DFT results

Calculations on solid Cu3(C11H24N3)2(NMe2) (C11H24N3 has SMILES CN(C)C(=NC(C)(C)C)[N-]C(C)(C)C) (molecular crystal, space group P21/c, 4 formula units per primitive cell) with rev-vdW-DF2 (remark: this method missed its lab check on differences between like compounds; this functional's sublimation energies depend on the pseudopotentials) yield a magnitude of the static lattice energy (vibrations neglected) of 150.6 kJ mol⁻¹, an approximate solid-to-gas enthalpy change at 298 K (static energy change − 2RT) of 145.7 kJ mol⁻¹, a rigid-molecule static sublimation energy (in-crystal molecular geometry) of 161.3 kJ mol⁻¹ and an energy of the gas-phase optimised molecule relative to the isolated molecule in its crystal conformation of -10.7 kJ mol⁻¹. Calculations on solid Li(hmds)(C5H13NO) (C5H13NO has SMILES COCCN(C)C) (molecular crystal, space group P21/c, 4 formula units per primitive cell, an ordered model of a disordered crystal) with r2SCAN-D4//rev-vdW-DF2 (remark: the same calculation in rev-vdW-DF2 missed its lab check on differences between like compounds) yield a magnitude of the static lattice energy (vibrations neglected) of 104.6 kJ mol⁻¹, an approximate solid-to-gas enthalpy change at 298 K (static energy change − 2RT) of 99.7 kJ mol⁻¹ and a ΔE_disp (D4 part of the static sublimation energy) of 60.9 kJ mol⁻¹. With rev-vdW-DF2, we obtain for solid Nb(hmds)(CH2tBu)2(C3H9NSi) (CH2tBu has SMILES CC(C)(C)[CH2-], C3H9NSi has SMILES C[Si](C)(C)[N-2]) (molecular crystal, space group P-1, 4 formula units per primitive cell, hypothetical packing copied from the Ta analogue) (remark: this method missed its lab check on differences between like compounds; this functional's sublimation energies depend on the pseudopotentials) a magnitude of the static lattice energy (vibrations neglected) of 132.7 kJ mol⁻¹, an approximate solid-to-gas enthalpy change at 298 K (static energy change − 2RT) of 127.7 kJ mol⁻¹, a rigid-molecule static sublimation energy (in-crystal molecular geometry) of 139.4 kJ mol⁻¹ and an energy of the gas-phase optimised molecule relative to the isolated molecule in its crystal conformation of -6.7 kJ mol⁻¹. Calculations on the sublimation 1/2 In2(dmae)2(Me)4(s) → InC6H16NO(g) (molecular crystal, space group Pna21) with rev-vdW-DF2 (remark: this method missed its lab check on differences between like compounds; this functional's sublimation energies depend on the pseudopotentials) yield a magnitude of the static lattice energy (vibrations neglected) of 129.2 kJ mol⁻¹ and a sublimation enthalpy ΔH_sub at 298 K of 123.8 kJ mol⁻¹. Calculations on solid OsOF5 (molecular crystal, space group Pna21, 4 formula units per primitive cell) with rev-vdW-DF2 (remark: this method missed its lab check on differences between like compounds; this functional's sublimation energies depend on the pseudopotentials) yield a magnitude of the static lattice energy (vibrations neglected) of 47.0 kJ mol⁻¹, a sublimation enthalpy ΔH_sub at 298 K of 41.9 kJ mol⁻¹, a rigid-molecule static sublimation energy (in-crystal molecular geometry) of 47.4 kJ mol⁻¹ and an energy of the gas-phase optimised molecule relative to the isolated molecule in its crystal conformation of -0.4 kJ mol⁻¹. With PBE0-D4//rev-vdW-DF2, we obtain for solid Ti(C10H24N2P)2(NMe2)2 (C10H24N2P has SMILES CN(C)P(=[N-])(C(C)(C)C)C(C)(C)C) (molecular crystal, space group P21/c, 4 formula units per primitive cell) (remark: the same calculation in rev-vdW-DF2 missed its lab check on differences between like compounds) a magnitude of the static lattice energy (vibrations neglected) of 121.4 kJ mol⁻¹, an approximate solid-to-gas enthalpy change at 298 K (static energy change − 2RT) of 116.5 kJ mol⁻¹ and a ΔE_disp (D4 part of the static sublimation energy) of 147.4 kJ mol⁻¹. Calculations on solid Ru(C16H20) (C16H20 has SMILES CC(C)(c1ccc[cH-]1)C(C)(C)c1ccc[cH-]1) (molecular crystal, space group P21/c, 12 formula units per primitive cell) with r2SCAN+rVV10//rev-vdW-DF2 (remark: the same calculation in rev-vdW-DF2 missed its lab check on differences between like compounds) yield a magnitude of the static lattice energy (vibrations neglected) of 116.2 kJ mol⁻¹ and an approximate solid-to-gas enthalpy change at 298 K (static energy change − 2RT) of 111.3 kJ mol⁻¹. With rev-vdW-DF2, we obtain for solid La(C13H28N3)(C5H5)2 (C13H28N3 has SMILES CC(C)N=C([N-]C(C)C)N(C(C)C)C(C)C) (molecular crystal, space group P21/c, 4 formula units per primitive cell, hypothetical packing copied from the Y analogue) (remark: this method missed its lab check on differences between like compounds; this functional's sublimation energies depend on the pseudopotentials) a magnitude of the static lattice energy (vibrations neglected) of 143.8 kJ mol⁻¹, an approximate solid-to-gas enthalpy change at 298 K (static energy change − 2RT) of 138.9 kJ mol⁻¹, a rigid-molecule static sublimation energy (in-crystal molecular geometry) of 150.9 kJ mol⁻¹ and an energy of the gas-phase optimised molecule relative to the isolated molecule in its crystal conformation of -7.1 kJ mol⁻¹. With r2SCAN-D4//rev-vdW-DF2, we obtain for solid Sc(thd)3 (molecular crystal, space group C2/c, 4 formula units per primitive cell, an ordered model of a disordered crystal) (remark: the same calculation in rev-vdW-DF2 missed its lab check on differences between like compounds) a magnitude of the static lattice energy (vibrations neglected) of 139.1 kJ mol⁻¹, a sublimation enthalpy ΔH_sub at 298 K of 136.6 kJ mol⁻¹ and a ΔE_disp (D4 part of the static sublimation energy) of 103.3 kJ mol⁻¹. Calculations on solid Fe(phen)2(CNS)2 (molecular crystal, space group Pbcn, 4 formula units per primitive cell) with r2SCAN+rVV10//rev-vdW-DF2 (remark: the same calculation in rev-vdW-DF2 missed its lab check on differences between like compounds) yield a magnitude of the static lattice energy (vibrations neglected) of 278.3 kJ mol⁻¹ and an approximate solid-to-gas enthalpy change at 298 K (static energy change − 2RT) of 273.3 kJ mol⁻¹. With rev-vdW-DF2, we obtain for solid Mg(C13H19N2)2 (C13H19N2 has SMILES CC(C)N=c1cccccc1[N-]C(C)C) (molecular crystal, space group P21/c, 4 formula units per primitive cell) (remark: this method missed its lab check on differences between like compounds; this functional's sublimation energies depend on the pseudopotentials) a magnitude of the static lattice energy (vibrations neglected) of 166.8 kJ mol⁻¹, an approximate solid-to-gas enthalpy change at 298 K (static energy change − 2RT) of 161.8 kJ mol⁻¹, a rigid-molecule static sublimation energy (in-crystal molecular geometry) of 171.0 kJ mol⁻¹ and an energy of the gas-phase optimised molecule relative to the isolated molecule in its crystal conformation of -4.2 kJ mol⁻¹. Calculations on solid Sr(C11H14F6NO3)2 (C11H14F6NO3 has SMILES CCOCCOCCN=C(C=C([O-])C(F)(F)F)C(F)(F)F) (molecular crystal, space group P21, 4 formula units per primitive cell, hypothetical packing copied from the Ba analogue) with r2SCAN-D4//rev-vdW-DF2 (remark: the same calculation in rev-vdW-DF2 missed its lab check on differences between like compounds) yield a magnitude of the static lattice energy (vibrations neglected) of 153.9 kJ mol⁻¹, an approximate solid-to-gas enthalpy change at 298 K (static energy change − 2RT) of 148.9 kJ mol⁻¹ and a ΔE_disp (D4 part of the static sublimation energy) of 96.9 kJ mol⁻¹.